Computed values

amorphous In2O3, O atom (bonded to 4 In; 3.23 Å from the defect) at an O vacancy (charge +2; the missing O was bonded to 3 In; nearest metals In at 2.2 Å, In at 2.6 Å, In at 2.7 Å, In at 3.4 Å and In at 3.7 Å)
functional: HSE06 on r2SCAN geometries
remark: such values missed their lab check; a learned potential made the glass; includes a lasting rearrangement of the glass; the sign means little, as η is near 1
quadrupole coupling C_Q of ¹⁷O: 2.24 MHz

Si2H6 adsorbed on hydroxylated hexagonal La2O3(0001) with 10.0 OH per nm², molecular adsorbate, areal density 0.83 nm⁻²
functional: r2SCAN+rVV10 in VASP
remark: not checked against measurements; one of several forms of this termination; the surface is metastable, as it has a lower form
adsorption energy (negative if bound): -0.56 eV

the gas-phase dissociative electron attachment e⁻ + TiCpBr3 → TiCpBr2 + Br⁻
functional: B2GP-PLYP-D3(BJ)//ωB97X-D3(BJ)
remark: not checked against measurements
thermochemical threshold energy at 0 K: 0.08 eV

gas-phase reaction Al(N(CH3)2)(C2H5)2 → AlH(C2H5)2 + CH3NCH2
functional: r2SCAN-D4//PBE0-D3(BJ)
remark: the same calculation in ωB97M-V missed its lab check on main-group barriers; the saddle lies below the separated products
activation enthalpy at 298 K (one step): 141.5 kJ/mol

α-trisilicon tetranitride (P31c, trigonal), Ca_Si, Wyckoff position 6c, coordinated by 4 N at an average distance of 1.74 Å, most favourable growth conditions, Δμ_Ca = -2.39 eV and Δμ_Si = -1.6 eV relative to the elemental phases
functional: r2SCAN with HSE06 band edges
remark: not converged with the cell's size; not checked against measurements
formation energy with Fermi level at valence band top (charge -2): 10.30 eV

Si nitride Si-N scission by HF (Si(NH2)3-N(SiH3)2 cluster, aqueous phase), extra explicit waters: 3, etchant: 1 M, mechanism: associative
functional: ωB97M-V/SMD//B3LYP-D4
remark: this method missed its lab check
Gibbs energy of the third intermediate relative to the separated reactants (adduct, 25 °C): -50.8 kJ/mol
Gibbs energy of the fourth transition state relative to the separated reactants (2 H transfers, 25 °C): 19.5 kJ/mol
Gibbs energy of the fourth intermediate relative to the separated reactants (adduct, 25 °C): 8.3 kJ/mol
Gibbs energy of the product complex relative to the separated reactants (25 °C): -71.6 kJ/mol

hydroxylated rutile SnO2(110), with 4.7 terminal OH and 4.7 bridging OH per nm², reaction O-H* + MoO2Cl2 → O-MoO2Cl* + HCl (first ligand exchange), 1.29 nm² cell
functional: ωB97M-V//r2SCAN+rVV10
remark: not checked against measurements; sensitive to the slab's thickness
adsorption energy before reaction (negative if bound): -1.08 eV
reaction energy (from the separated reactants to the separated products): -0.32 eV
reaction energy (from the separated reactants to the separated products, at the best site found): -0.41 eV
reaction energy (from the separated reactants to the adsorbed products, before desorption): -0.44 eV
desorption energy of the gaseous product: 0.12 eV

CF2C(O)O adsorbate on Ir(111)
functional: rev-vdW-DF2
remark: this method missed its lab check
formation energy (against H2O(g), CH4(g), HF(g) and H2(g)): 3.99 eV

Bi at the Se site of monolayer SnSe in its puckered, phosphorene-type phase (free-standing)
functional: r2SCAN+rVV10
most stable charge with Fermi level in mid gap: -1 e

wurtzite beryllium monoxide, Zr_Be
functional: HSE06 hybrid DFT
remark: less sure for a partly filled d or f shell; a charge may not be stable; the host's gap may be too narrow
transition level above valence band (0/-1): 8.13 eV
transition level below conduction band (0/-1): 1.43 eV
transition level above valence band (-1/-2): 8.34 eV
transition level below conduction band (-1/-2): 1.23 eV

amorphous Al2O3 slab with an areal density of 7.2 OH per nm², etch step HBr(g) → Br (held as an anion, near the surface but with no covalent bond to it) + H (on 1 OH) (HBr splitting its H-Br bond, starting over Al and O), 1.11 nm^2 surface supercell
functional: HSE06-D3(BJ)//r2SCAN+rVV10
remark: not checked against measurements; one patch of a glass that a learned potential made; the surface is metastable, as it has a lower form
adsorption energy before reaction (negative if bound): -0.54 eV
reaction energy (from the separated reactants to the product): -0.59 eV
energy of the same dissociation (from the separated reactants to its lowest product found, which may be bonded otherwise than in the equation): -1.13 eV

orthorhombic TiSi2 (titanium disilicide) (Fddd, orthorhombic), random vacancies on the Ti sublattice, 2.9 defects per 100 lattice sites, i.e. 9% of the Ti sublattice, static lattice, directionally averaged
functional: PBEsol + Kubo-Greenwood
remark: not checked against measurements
residual resistivity: 77.2 μΩ cm
residual resistivity per defect concentration: 27 μΩ cm per % of sites

single Ni dopant replacing a host atom 4.6 Å under the W(100) surface
functional: rev-vdW-DF2
remark: this method missed its lab check on pure metals
substitution energy (Ni taken from ferromagnetic solid Ni, W returned to solid W): 1.15 eV

gas-phase reaction WF6 + HCOOH → W(HCOO)F5 + HF
functional: PBE0-D3(BJ)//ωB97X-D3(BJ) (ωB97X-V for some structures)
remark: the same calculation in ωB97M-V missed its lab check on activation energies
activation enthalpy at 298 K (from separated reactants, singlet path): 57.6 kJ/mol

Ti on the Al site of an amorphous Al2O3 film stacked between Mo(110) electrodes, 2.6 Å from the outermost electrode plane at interface 1, site bonded to 4 O, 8.9×10¹³ cm⁻²
functional: LAK
remark: one site in one model; another form of the defect shifts it differently; only its sign was checked against measurements
shift of the electron barrier (positive if the effective work function rises): -0.13 eV

bare Mo(110), (diisopropylamino)silane adsorbed on a full inhibitor layer of butanethiol (bound by BuSH → C4H9S* + ½ H2; 5.9 per nm²), less one molecule per cell,, 1.54 nm² cell
functional: optB88-vdW//r2SCAN+rVV10
remark: not checked against measurements
molecular adsorption energy (negative if bound): -0.66 eV

a-MoO3 surface (4.1 OH nm⁻²) representing the native oxide of molybdenum, reaction Hf(NMe2)4 → Hf(NMe2)3* + NMe2* (Hf(NMe2)4 = tetrakis(dimethylamido)hafnium) at a full inhibitor layer of acetic acid (bound by AcOH + OH* → C2H3O2* + H2O; 4.1 per nm²), less one molecule per cell,, simulation cell cross-section 1.46 nm²
functional: HSE06-D3(BJ)//r2SCAN+rVV10
remark: not checked against measurements; a structure isn't fully relaxed; one patch of a glass that a learned potential made; other bonds change too; the reference layer relaxed to a lower form
reaction energy (from the separated reactants to the adsorbed products): -1.97 eV

the reaction SiClOC(CH3)(CHC(CH3)(O))* → SiOC(CH3)(CHC(CH3)(O))* + Cl* on Co/Si-terminated CoSi(100)
functional: optB88-vdW//rev-vdW-DF2
remark: not checked against measurements
reaction energy (each species adsorbed separately): 0.29 eV

the reaction Sc(CH3NCH2)* → Sc* + CH3NCH2* on Al/Sc-terminated Al3Sc(111)
functional: rev-vdW-DF2
remark: this method puts whole depositions too far uphill
reaction energy (each species adsorbed separately): 0.44 eV

an adatom of Si on free-standing monolayer 2H-WS2
functional: rev-vdW-DF2
remark: not checked against measurements
formation energy when neutral (from diamond-structure Si): 3.29 eV

amorphous oxide with a metal composition of In:Ga:Zn = 3:1:2, Zn atom (bonded to 5 O; 3.12 Å from the defect) at interstitial H (charge -1; as H on metal; nearest metals Zn at 1.6 Å, In at 2.1 Å, Zn at 2.6 Å, Zn at 2.7 Å and Zn at 3.1 Å)
functional: r2SCAN meta-GGA
remark: such values missed their lab check; a learned potential made the glass; usually not the lowest form at this charge
quadrupole coupling C_Q of ⁶⁷Zn: -20.3 MHz
field-gradient asymmetry η: 0.75

TiSi (Pnma), free-standing 0.33 nm thick (100) film, 4 atomic layers, both faces Ti-terminated and cut 0.86 Å above the next Si layer
functional: r2SCAN meta-GGA
density of states at the Fermi level: 0.272 states/(eV atom)

cubic gallium monoarsenide, Bi_Ga, neutral defects at 1e20 cm⁻³
functional: HSE06 (partly with r2SCAN force constants) + T-matrix and Boltzmann transport
remark: the same calculation in r2SCAN missed its lab check; from a small supercell, whose images affect the defect strongly
mean phonon-defect scattering rate (0.5 THz): 0.26 ns⁻¹
mean phonon-defect scattering rate (1 THz): 17 ns⁻¹
mean phonon-defect scattering rate (1.5 THz): 74 ns⁻¹
mean phonon-defect scattering rate (2 THz): 88 ns⁻¹
mean phonon-defect scattering rate (3 THz): 55 ns⁻¹
mean phonon-defect scattering rate (4 THz): 13 ns⁻¹

electron-attachment-induced fragmentation of vapor-phase OCH2CF3 into CF3CHO⁻ and neutral H, parent molecule: 2,2,2-trifluoroethoxyl radical
functional: ωB97M-V//ωB97X-D3(BJ)
remark: not checked against measurements
thermochemical threshold energy at 0 K: 0.56 eV